Computed values

formula & system & theory & remark & result \\
\hline
gaseous TiCl2(NH3)⁻ & doublet, anion of: amminedichlorotitanium & ωB97X-D3(BJ) & a ground state's spin is unsure & Hirshfeld charge on the Ti atom -0.08 e; least positive Hirshfeld charge on one Cl atom -0.38 e; most positive Hirshfeld charge on one Cl atom -0.36 e; Hirshfeld charge on the ammine ligand -0.18 e; Hirshfeld spin population on the Ti atom 1.44; lowest Hirshfeld spin population on one Cl atom 0.00 \\
gaseous TiH(NHMe)3⁺ & doublet, rearranged, cation of: hydridotris(methylamido)titanium & ωB97X-D3(BJ) & - & Hirshfeld charge on the Ti atom 0.64 e; Hirshfeld spin population on the Ti atom 0.98 \\
gaseous Ti(OMe)3(SMe) & name: (methanethiolato)trimethoxotitanium & ωB97X-D3(BJ) & - & Hirshfeld charge on the Ti atom 0.56 e; least positive Hirshfeld charge on one methoxo ligand -0.14 e; most positive Hirshfeld charge on one methoxo ligand -0.12 e; Hirshfeld charge on the methanethiolato ligand -0.15 e \\
gaseous TiF3(OH)⁺ & doublet, cation of: trifluoro(hydroxo)titanium & ωB97X-D3(BJ) & - & Hirshfeld charge on the Ti atom 1.01 e; Hirshfeld charge on each F atom -0.13 e; Hirshfeld charge on the hydroxo ligand 0.37 e; Hirshfeld spin population on the Ti atom 0.02; Hirshfeld spin population on each F atom 0.01; Hirshfeld spin population on the hydroxo ligand 0.96 \\